Computed values

oxygen vacancy (V_O) in amorphous InGaZnO₄ quenched at 270 K/ps, 168-atom model no. 4
functional: HSE06 (relaxed in HSE06) + transition-state theory with r2SCAN prefactors
remark: a learned potential made the glass; not checked against measurements; corrected for the glass's own relaxation
log D (base 10, D in cm²/s) for the +2 charge state at 100 °C: -25.7
log D (base 10, D in cm²/s) for the +2 charge state at 200 °C: -20.6
log D (base 10, D in cm²/s) for the +2 charge state at 300 °C: -17.3
log D (base 10, D in cm²/s) for the +2 charge state at 400 °C: -14.9

interstitial H in amorphous In-Ga-Zn oxide (In:Ga:Zn = 2:3:1), 174-atom sample no. 6
functional: r2SCAN + transition-state theory
remark: a learned potential made the glass; the activation energy is too high, to judge by measurements
common logarithm of the defect's effective diffusion coefficient in cm² s⁻¹, 100 °C, E_F = E_C, trapping at charge -1 included: -20.4
common logarithm of the defect's effective diffusion coefficient in cm² s⁻¹, 200 °C, E_F = E_C, trapping at charge -1 included: -16.5
common logarithm of the defect's effective diffusion coefficient in cm² s⁻¹, 300 °C, E_F = E_C, trapping at charge -1 included: -14.0
common logarithm of the defect's effective diffusion coefficient in cm² s⁻¹, 400 °C, E_F = E_C, trapping at charge -1 included: -12.3